PBEsol predicts that intermetallic Fe$_{2}$AlGa$_{3}$ (#5) (remark: doubtful: the cell and its end members may not have kept one structure) has a FeAl$_{2}$–FeGa$_{2}$ mixing energy (Fddd endmembers as reference) of -8.795 meV atom⁻¹.